Computed values

compound & symmetry & case & theory & remark & result & expt. \\
\hline
rhombohedral Pb₂ZrTiO₆ (PZT 50/50) & R3m & W interstitial & G₀W₀@r2SCAN + r2SCAN relaxation energies & a lower state may be missing; spin-orbit coupling matters here, and is left out; less sure for a partly filled d or f shell; an unsure finite-size correction; the host's gap is unsure; not converged with the cell's size; not checked against measurements & transition level (6+/4+) above Ev 2.26 eV & - \\
orthorhombic Si₂ON₂ (disilicon dinitride oxide) & Cmc2₁ & Ru interstitial & DFT-HSE06 & a lower state may be missing; less sure for a partly filled d or f shell; the host's gap may be too narrow; this method missed its lab check & double donor level (2+/+) above Ev 1.54 eV; double donor level (2+/+) below Ec 5.05 eV; donor level (+/0) above Ev 3.51 eV; donor level (+/0) below Ec 3.09 eV; acceptor level (0/−) above Ev 4.09 eV; acceptor level (0/−) below Ec 2.51 eV & - \\
orthorhombic HfZrO₄ (HZO) & Cmmm & W interstitial & DFT-HSE06 & a lower state may be missing; spin-orbit coupling matters here, and is left out; less sure for a partly filled d or f shell; a charge may not be stable; the host's gap may be too narrow; this method missed its lab check & transition level (5+/4+) above Ev 2.54 eV; transition level (5+/4+) below Ec 2.78 eV; transition level (4+/3+) above Ev 2.94 eV; transition level (4+/3+) below Ec 2.38 eV; triple donor level (3+/2+) above Ev 3.16 eV; triple donor level (3+/2+) below Ec 2.15 eV & - \\
substrate-free 1L h-BN with one adsorbed W atom & - & - & dielectric-dependent range-separated hybrid r2SCAN & such values missed their lab check & donor level (+/0) above Ev 2.88 eV; ε(+1/0) vs. vacuum -4.97 eV; acceptor level (0/−) above Ev 6.50 eV; ε(0/-1) vs. vacuum -1.35 eV & - \\
silicon-I & - & Ta substitutional, total spin moment of 0 μB in the +1 charge state and 1 μB in the 0 charge state & DD-r2SCAN & - & donor level (+/0) above Ev 0.28 eV; donor level (+/0) below Ec 0.87 eV & Si (Fd-3m): defect level above the valence band = 0.58 eV (for Ta, donor), defect level below the conduction band = 0.43 eV (for Ta, donor) \\
single S interstitial in the interior of a freestanding, 2% biaxially compressed 2H-MoS₂ monolayer & - & - & dielectric-dependent range-separated hybrid r2SCAN & the same atoms are lower as another defect; such values missed their lab check & acceptor level (0/−) above Ev 2.39 eV; acceptor level (0/−) below Ec 0.63 eV; ε(0/-1) vs. vacuum -4.19 eV & - \\
monoclinic GaAl₇N₈ & Cm & Ga-site Mo, ordered alloy & r2SCAN with HSE06 band edges & less sure for a partly filled d or f shell; the host's gap may be too narrow & double donor level (2+/+) above Ev 1.74 eV; double donor level (2+/+) below Ec 3.49 eV; donor level (+/0) above Ev 3.91 eV; donor level (+/0) below Ec 1.32 eV; acceptor level (0/−) above Ev 4.31 eV; acceptor level (0/−) below Ec 0.92 eV & - \\
monoclinic arsenic telluride & - & Te-site Sn, at the 4i position with 3 As nearest neighbours at 2.80 Å on average & r2SCAN+rVV10 with HSE06 band edges & spin-orbit coupling matters here, and is left out; a charge may not be stable; this method missed its lab check & acceptor level (0/−) above Ev 0.32 eV; acceptor level (0/−) below Ec 0.44 eV; double acceptor level (−/2−) above Ev 0.47 eV; double acceptor level (−/2−) below Ec 0.29 eV & - \\
corundum (alumina) & - & O-site N, ground-state configuration in each charge state & DFT-HSE06 & the spin is unsure; not checked against measurements & donor level (+/0) above Ev 1.27 eV; ∂(ε(+1/0) − E_VBM)/∂P -9 meV/GPa; rate of change with pressure of EC − ET for the (+1/0) level 60 meV/GPa & - \\
Si_Hf point defect in suspended monolayer 1T-HfS₂ & - & - & r2SCAN+rVV10 & such values missed their lab check & transition level (2+/0) above Ev -0.21 eV; transition level (2+/0) below Ec 1.83 eV; ε(+2/0) vs. vacuum -6.91 eV & - \\
HfSiO4 & I41/amd & P on Si's site, net spin 0 μB at charge -1 and 1 μB at charge -2 & HISS & it has rearranged away from the named sites; one charge is never the lowest (negative U); the host itself traps this carrier about as well; this method missed its lab check & double acceptor level (−/2−) above Ev 8.05 eV; double acceptor level (−/2−) below Ec 0.16 eV & - \\
interstitial Ga in amorphous SiO₂ & - & averaged over cells with only the lowest-energy site of each counted & DD-PBE0 on r2SCAN geometries & not checked against measurements; a learned potential made the glass & transition level (3+/+) above Ev 3.19 eV; donor level (+/0) above Ev 7.50 eV & - \\
zinc-blende boron arsenide & - & Ta interstitial & DD-RSH-CAM & a lower state may be missing; spin-orbit coupling matters here, and is left out; less sure for a partly filled d or f shell; a charge may not be stable; this method missed its lab check & double donor level (2+/+) above Ev 0.08 eV; double donor level (2+/+) below Ec 1.72 eV & - \\
alpha-gallium nitride & - & Ga-site Cd & DFT-HSE06 & may be too deep; the host's gap may be too narrow; not checked against measurements & acceptor level (0/−) above Ev 0.51 eV; acceptor level (0/−) below Ec 2.71 eV & GaN (P63mc): defect level above the valence band = 0.5 eV (for Cd, deep acceptor, approximate value, photoluminescence), defect level above the valence band = 550 meV (for Cd, acceptor on Ga site, low concentration) \\
Cl on S's site in free-standing monolayer SnS (puckered) & - & - & r2SCAN+rVV10 with spin–orbit coupling & such values missed their lab check & transition level (+/−) above Ev 1.56 eV; transition level (+/−) below Ec 0.23 eV; ε(+1/-1) vs. vacuum -3.40 eV & - \\
monoclinic HfO2 & P21/c & Ta on Hf's site, in its lowest form at each charge & DD-r2SCAN & not checked against measurements & donor level (+/0) above Ev 4.99 eV; ∂(ε(+1/0) − E_VBM)/∂P 21 meV/GPa; rate of change with pressure of EC − ET for the (+1/0) level -14 meV/GPa & - \\
vacancy of P in free-standing monolayer phosphorene & - & - & DFT-HSE06 & such values missed their lab check & acceptor level (0/−) above Ev 1.05 eV; acceptor level (0/−) below Ec 0.55 eV; ε(0/-1) vs. vacuum -4.41 eV & - \\
wurtzite aluminum nitride & P6₃mc & Pd interstitial & r2SCAN with HSE06 band edges & a lower state may be missing; less sure for a partly filled d or f shell; a charge may not be stable; the host's gap may be too narrow & transition level (0/2−) above Ev 5.57 eV; transition level (0/2−) below Ec 0.03 eV & - \\
tetragonal BaTiO3 & P4mm & Ta on Ba's site & DFT-HSE06 & the perfect host is probably unstable at 0 K; spin-orbit coupling matters here, and is left out; less sure for a partly filled d or f shell; the host's gap is unsure & triple donor level (3+/2+) above Ev 3.06 eV; triple donor level (3+/2+) below Ec 0.31 eV & - \\
interstitial Ni in amorphous CaMgSi₂O₆ & - & averaged over cells with only the lowest-energy site of each counted & DD-PBE0 on r2SCAN geometries & not checked against measurements; a learned potential made the glass & double donor level (2+/+) above Ev 4.62 eV; transition level (+/−) above Ev 5.89 eV & - \\
N occupying the oxygen site in amorphous 3:1:2 In-Ga-Zn oxide & - & in place of an O atom that was bonded to four In atoms at 2.10, 2.18, 2.21 and 2.27 Å & DFT-r2SCAN & a learned potential made the glass; not checked against measurements, and a related check on crystals missed; one site in one model; includes a lasting rearrangement of the glass & transition level (+/−) above Ev 0.73 eV & - \\
α-quartz silica & P3₂21 & H interstitial, total spin moment of 0 μB in the +1 charge state and 1 μB in the 0 charge state & HISS & one charge is never the lowest (negative U); this method missed its lab check & donor level (+/0) above Ev 6.27 eV; donor level (+/0) below Ec 2.71 eV & - \\
3R-indium monoselenide & - & F interstitial & DD-RSH-CAM + a hydrogenic model with r2SCAN's band mass & a lower state may be missing; this method missed its lab check & acceptor level (0/−) above Ev 0.04 eV; acceptor level (0/−) below Ec 1.41 eV & - \\
diamond (carbon) & - & As substitutional next to a monovacancy, ground-state configuration in each charge state & DFT-r2SCAN & - & acceptor level (0/−) above Ev 0.98 eV; ∂(ε(0/-1) − E_VBM)/∂P -1 meV/GPa; rate of change with pressure of EC − ET for the (0/-1) level 6 meV/GPa & - \\
4H-SiC & P63mc & Au on Si's site, on the 2b site with 4 C neighbours at a mean 1.89 Å & r2SCAN with HSE06 band edges & spin-orbit coupling matters here, and is left out; less sure for a partly filled d or f shell; the host's gap may be too narrow & double acceptor level (−/2−) above Ev 2.35 eV; double acceptor level (−/2−) below Ec 0.79 eV & - \\
monoclinic ScAl₇N₈ & Cm & Al-site W, atomically ordered alloy, substitution at the 2a Wyckoff site, 4 neighbouring N atoms, average site–N distance 1.91 Å & DFT-HSE06 & spin-orbit coupling matters here, and is left out; less sure for a partly filled d or f shell; the host's gap may be too narrow & acceptor level (0/−) above Ev 4.51 eV; acceptor level (0/−) below Ec 0.87 eV; double acceptor level (−/2−) above Ev 4.86 eV; double acceptor level (−/2−) below Ec 0.52 eV & - \\
w-indium nitride & - & N-site F & DD-RSH-CAM + a hydrogenic model with r2SCAN's band mass & an unsure finite-size correction; this method missed its lab check & double donor level (2+/+) above Ev 0.66 eV; double donor level (2+/+) below Ec 0.02 eV; donor level (+/0) above Ev 0.68 eV; donor level (+/0) below Ec 0.00 eV & - \\
cristobalite-like germanium diselenide & I4̄2d & Ge-site vanadium & r2SCAN+rVV10 with HSE06 band edges & less sure for a partly filled d or f shell; a charge may not be stable; this method missed its lab check & transition level (−/3−) above Ev 2.24 eV; transition level (−/3−) below Ec 0.13 eV & - \\
free-standing 2H-WSe₂ monolayer with an Se interstitial inside the layer & - & - & dielectric-dependent range-separated hybrid r2SCAN & the same atoms are lower as another defect; such values missed their lab check & double donor level (2+/+) above Ev 0.16 eV; double donor level (2+/+) below Ec 2.42 eV; ε(+2/+1) vs. vacuum -5.61 eV; donor level (+/0) above Ev 1.09 eV; donor level (+/0) below Ec 1.49 eV; ε(+1/0) vs. vacuum -4.68 eV & - \\
rutile TiO2 & P42/mnm & interstitial K & r2SCAN with HSE06 band edges + a polaron self-interaction correction & a lower state may be missing; the host's gap is unsure & donor level (+/0) above Ev 3.18 eV; donor level (+/0) below Ec 0.20 eV & - \\
single S interstitial in the interior of a freestanding, 2% biaxially compressed 2H-WS₂ monolayer & - & - & dielectric-dependent range-separated hybrid r2SCAN & the same atoms are lower as another defect; such values missed their lab check & donor level (+/0) above Ev 0.91 eV; donor level (+/0) below Ec 2.22 eV; ε(+1/0) vs. vacuum -5.45 eV; acceptor level (0/−) above Ev 2.37 eV; acceptor level (0/−) below Ec 0.75 eV; ε(0/-1) vs. vacuum -3.99 eV & - \\
O_N in free-standing monolayer β-ZrNCl & - & - & r2SCAN+rVV10 & a shallow level, mostly set by the cell's size; depends on the cell's size; such values missed their lab check & donor level (+/0) above Ev 1.86 eV; donor level (+/0) below Ec 0.33 eV; ε(+1/0) vs. vacuum -5.08 eV & - \\